{"compound": "Pd4SnPb", "space_group": "#31", "method": "DFT (PBEsol)", "density [g/cm³]": 12.23, "mean nearest-neighbour distance [angstrom]": 2.714, "unit-cell edge length a [angstrom]": 4.195, "b lattice parameter [angstrom]": 5.791, "c lattice constant [angstrom]": 8.399, "mean separation ⟨d⟩ between tin and its 10 closest neighbors [angstrom]": 2.799}
{"compound": "arsenic triselenide", "system": "Br incorporated on the Se sublattice (BrSe) (3-fold site) in a sheet, 1/27 substitution", "method": "PBEsol+D3", "calculated widest gap in the density of states around E_F [eV]": 0.687, "calculated energy separation between the highest filled and lowest empty states [eV]": 0.000}
{"compound": "Mg2PbMnO6", "space_group": "R3", "method": "PBEsol+U", "remark": "doubtful", "directionally averaged hole effective mass (harmonic mean) [m0]": 3.040}
{"compound": "stannite Cu2HgGeS4", "space_group": "I-42m", "system": "B substituting for Cu, 1 in 8", "measured": "undoped Cu2HgGeS4 (high-temperature orthorhombic, Pmn21): band gap = 1.6 eV", "method": "r2SCAN meta-GGA", "calculated widest gap in the density of states around E_F [eV]": 0.443, "calculated energy separation between the highest filled and lowest empty states [eV]": 0.443}
{"compound": "CsCuSe (100) surface", "space_group": "#63", "system": "10.9 Å thick film", "method": "r2SCAN meta-GGA", "electron affinity [eV]": 1.03}
{"compound": "MnV2ZrO6", "space_group": "R3", "method": "HISS", "remark": "doubtful", "calculated widest gap in the density of states around E_F [eV]": 3.593}
{"compound": "PdCu2Se4", "space_group": "#74", "method": "MS-B86bl", "D(E) averaged from about 0.4 eV below to about 0.4 eV above E_F [states/eV per atom]": 0.605}
{"compound": "Cd4ZnSTe4", "space_group": "Imm2", "system": "(100) surface, 8.9 Å film", "method": "r2SCAN meta-GGA", "remark": "doubtful: the cells may differ in a second way, such as a distortion that only some of them made, so their differences needn't come from the stated change", "electron affinity [eV]": 3.74}